Computed values

transition-state theory on optB88-vdW//r2SCAN+rVV10 (no better than guessing on published processes) gives the initial uptake of bis(ethylcyclopentadienyl)ruthenium after the inhibitor bis(dimethylamino)dimethylsilane (100 Pa; a layer with a one-molecule gap in each cell wherever it stays) on pair of bare Ru(0001) and, as its reference, amorphous Al2O3 with 7.2 OH/nm² (precursor pressure of 10 Pa) (remark: r2SCAN+rVV10 missed its lab check on sticking probabilities; first steps on ideal surfaces, not a film's selectivity; one patch of a glass that a learned potential made; the limits are for a further step that takes 1 s or no time; the slab has a lower form; this approach missed its lab check on selectivity; uptake on Ru(0001) may be too high) a lower limit of log10 r_uptake(Ru(0001)) − log10 r_uptake(Al2O3) at 150 °C of 0.0 and a log10(uptake rate on Ru(0001) / uptake rate on Al2O3) at 150 °C, upper limit of 13.7.